Computed values

Within PBE+D3(BJ), a sheet of ordered In₀.₅Ga₀.₅S (on the lattice of InGaSe2) (remark: doubtful) is found to have an ionization potential (IP) of 6.35 eV.
A sheet of thallium gallium telluride TlGaTe₂ (+0.75% uniaxial strain in its plane, at right angles to a shortest lattice vector) was studied in HSE06@PBE (remark: doubtful), where its ionization potential (IP) equals 5.05 eV.
A sheet of InBiPF was studied in DFT-PBE (remark: doubtful), where its ionization potential (IP) equals 5.61 eV.
Within HSE06@PBE, a sheet of BiAsS3 (on the lattice of BiSbS3) is found to have an ionization potential (IP) of 6.39 eV.
A sheet of zirconium sulfide ZrS₂ (+1.5% biaxial strain in its plane) was studied in HSE06@PBE, where its ionization potential (IP) equals 7.45 eV.
Within DFT-r2SCAN, a sheet of tin oxide SnO is found to have an ionization potential (IP) of 5.67 eV.
A sheet of platinum zirconium titanium sulfide PtZrTiS₆ (+1.5% biaxial strain in its plane) was studied in RPBE, where its ionization potential (IP) equals 6.20 eV.
A sheet of Sn3GeS8 was studied in DFT-PBEsol, where its ionization potential (IP) equals 6.58 eV.
Within HSE06@PBE, a sheet of BiSbSe₃ (remark: doubtful) is found to have an ionization potential (IP) of 6.00 eV.
Within r2SCAN+rVV10, a sheet of Bi2ScIn3Sb2Te12 (+3% biaxial strain in its plane) is found to have an ionization potential (IP) of 5.48 eV.
A sheet of zirconium tin platinum sulfide Zr₂SnPtS₈ was studied in DFT-PBE, where its ionization potential (IP) equals 6.41 eV.
A sheet of PtTe2 was studied in DFT-PBE, where its ionization potential (IP) equals 4.78 eV.
Within DFT-PBEsol, a sheet of ordered AlSe₀.₅S₀.₅ (remark: doubtful) is found to have an ionization potential (IP) of 6.09 eV.
Within revPBE+D3(BJ), a sheet of Bi₅SbSeTe₈ (-1% biaxial strain in its plane) is found to have an ionization potential (IP) of 5.16 eV.
A sheet of GeBiSbS₄ was studied in r2SCAN+rVV10 (remark: doubtful), where its ionization potential (IP) equals 5.86 eV.
Within DFT-PBEsol, a sheet of W2MoS6 (+2.4% uniaxial strain in its plane, at right angles to a shortest lattice vector) is found to have an ionization potential (IP) of 5.84 eV.
A sheet of In₃GaTe₂Se₂ (-1% uniaxial strain in its plane, at right angles to a shortest lattice vector) was studied in DFT (LDA) (remark: doubtful), where its ionization potential (IP) equals 5.77 eV.
A sheet of tin sulfide SnS was studied in DFT (LDA), where its ionization potential (IP) equals 4.59 eV.
Within DFT-PBEsol, a sheet of SnSiO₃ is found to have an ionization potential (IP) of 5.64 eV.
Within DFT-r2SCAN, a sheet of BiSbSeTe2 (+4.5% uniaxial strain in its plane, at right angles to a shortest lattice vector, other dimensions held) is found to have an ionization potential (IP) of 5.42 eV.
Within PBEsol+D3(BJ), a sheet of indium gallium telluride InGa₅Te₆ is found to have an ionization potential (IP) of 5.07 eV.
A sheet of cadmium iodide CdI₂ was studied in DFT (LDA), where its ionization potential (IP) equals 6.41 eV.
Within DFT-PBEsol, a sheet of Sc₆SSe₄Te₄ (remark: doubtful) is found to have an ionization potential (IP) of 5.30 eV.
Within DFT (LDA), a sheet of InGaTe2 (remark: doubtful) is found to have an ionization potential (IP) of 5.49 eV.
Within rSCAN, a sheet of GeSb₂Te₄ (remark: doubtful) is found to have an ionization potential (IP) of 4.76 eV.
A sheet of ordered Hf₀.₅Zr₀.₅Se₂ (+3% uniaxial strain along a shortest lattice vector) was studied in DFT-PBE, where its ionization potential (IP) equals 5.60 eV.
Within HSE06@PBE, a sheet of Al6Se5S is found to have an ionization potential (IP) of 6.37 eV.
Within DFT-PBE, a sheet of ordered Sn₀.₅Ge₀.₅O is found to have an ionization potential (IP) of 5.36 eV.
Within HSE03, a sheet of BiTeI (-1% biaxial strain in its plane) (remark: doubtful) is found to have an ionization potential (IP) of 6.17 eV.
A sheet of GeSe was studied in DFT-PBE, where its ionization potential (IP) equals 4.53 eV.
A sheet of SnPtS₂Se₂ (+1.2% biaxial strain in its plane) was studied in DFT-PBE (remark: doubtful), where its ionization potential (IP) equals 6.02 eV.
A sheet of gold chloride AuCl was studied in DFT-PBE, where its ionization potential (IP) equals 5.82 eV.